Compound  Space group  Case  Functional  Result
MoSe₂  -  isolated sheet, -0.5% uniaxial strain along a shortest lattice vector  Stillinger-Weber (force field)  energy relative to the unstrained cell 0.253 meV/atom; uniaxial stress, positive in tension -0.515 N/m
monoclinic Ta₅NbN₆  No. 8  +1% biaxial strain in the (010) plane  DFT (PBE)  volume 11.7 Å³/atom